Computed values

According to transition-state theory on HSE06-D3(BJ)//r2SCAN+rVV10, the reaction Ru(C6H6)(chd·H)* + H2 → RuH(C6H6)(chd·H)* + H* (with that H on an atom that held the fragment) on product state of O-H* + Ru(C6H6)(chd) → O-Ru(C6H6)(chd·H)* on a-HfO2 at 6.7 OH nm⁻² (1.19 nm² supercell, gas pressure 10 Pa) (remark: not checked against measurements; a barrierless path may exist; a lower path may exist; one patch of a glass that a learned potential made; with estimated vibrations) has a log10[k(250 °C)/s⁻¹] for the adsorbed precursor state reacting of -5.8.
At the transition-state theory on rev-vdW-DF2//r2SCAN+rVV10 level, the reaction O-H* + Ir(MeCp)(chd) → O-Ir(MeCp)(chd·H)* (Ir(MeCp)(chd) = (1,3-cyclohexadiene)(methylcyclopentadienyl)iridium) at a full inhibitor layer of (dimethylamino)trimethylsilane (bound by SiMe3(NMe2) + H* → SiC3H9* + C2H7N; 0.7 per nm²) on SiOCH, modeled as methylated amorphous SiO2 with 2.8 Si-CH3 and 1.4 OH per nm² (1.45 nm² supercell, gas pressure 10 Pa) (remark: not checked against measurements; one patch of a glass that a learned potential made; the slab may have a lower form; with estimated vibrations) shows a log10[k(250 °C)/s⁻¹] for the adsorbed precursor state reacting of -6.8.
At the transition-state theory on r2SCAN+rVV10 level, the reaction [C6H6N]* + Cu(dmap)2 → dmap* + [C6H6N]Cu(dmap) (Cu(dmap)2 = bis(1-dimethylamino-2-propoxo)copper) at a full inhibitor layer of aniline (bound by aniline → C6H6N* + ½ H2; 4.5 per nm²) on bare TiN(100) (1.78 nm² cell, gas at 10 Pa) (remark: not checked against measurements; from a constrained structure, not a true saddle; its electronic state is in doubt; with estimated vibrations) shows a log10[k(250 °C)/s⁻¹] for the adsorbed precursor state reacting of -38.3.
At the transition-state theory on optB88-vdW//r2SCAN+rVV10 level, the reaction [C6H6N]* + HfCl4 → Cl* + [C6H6N]HfCl3* at a full inhibitor layer of aniline (bound by aniline → C6H6N* + ½ H2; 2.7 per nm²) on bare W(110) (1.48 nm² cell, gas at 10 Pa) (remark: not checked against measurements; from a constrained structure, not a true saddle; with estimated vibrations) shows a log10[k(250 °C)/s⁻¹] for the adsorbed precursor state reacting of 11.4, a decadic logarithm of the reverse reaction rate constant, k in s⁻¹, at 250 °C of 8.6 and a log10 of the site-normalised forward rate (s⁻¹) at 250 °C, reverse step neglected of 3.6.
According to transition-state theory on rev-vdW-DF2//r2SCAN+rVV10, the reaction Ru(tmm)(CO)3 → Ru(CO)3* + tmm* (Ru(tmm)(CO)3 = tricarbonyl(trimethylenemethane)ruthenium) on bare Cu(111) (0.88 nm² cell, gas at 10 Pa) (remark: this method missed its lab check on sticking probabilities; a lower, reacted state exists; crowded by its periodic images; the saddle covers only part of the step; the saddle may be that of another motion; with estimated vibrations) has a log10[k(250 °C)/s⁻¹] for the adsorbed precursor state reacting of 12.8.